According to optB88-vdW//rev-vdW-DF2, the reaction MeCpH* → (MeCp)* + H* on Al-terminated D023-ZrAl3(110) (MeCpH: 1-methylcyclopentadiene) (remark: not checked against measurements) has a surface reaction energy ΔE, each adsorbate in its own cell of -0.29 eV.
According to RPBE//rev-vdW-DF2, the reaction Cu(CH3CH(CH2)CH3)* → Cu(CH3C(CH2)CH3)* + H* on Al/Cu-terminated θ-CuAl2(101) (remark: this method puts whole depositions too far uphill; a bond is so stretched that an adsorbate may be little more than its pieces) has a surface reaction energy ΔE, each adsorbate in its own cell of 0.06 eV.
According to RPBE//r²SCAN+rVV10, the reaction H* + H* → H2(g) (recombinative desorption) at neighbouring atoms of two dimers in one row (Si-H and Si-H) on H-covered Si0.25Ge0.75(001)-2×1, strained to the lattice of Si (−3.0%) (periodic cell with a 2.36 nm² cross section) (remark: not checked against measurements; one random arrangement of the alloy) has an energy of the separated products relative to the initial state of 2.12 eV, a ΔE_r to the adsorbed state, before desorption of 2.16 eV and an energy change on desorption of the product molecule (adsorbed → gas) of -0.04 eV.
At the RPBE//rev-vdW-DF2 level, cyclo[CH2CH2CH2CH2CH](ads) → cyclo[CH2CH2CH2CHCH](ads) + H(ads) over Si-terminated Mo5Si3 (110) (remark: not checked against measurements) shows a surface reaction energy ΔE, each adsorbate in its own cell of -0.30 eV.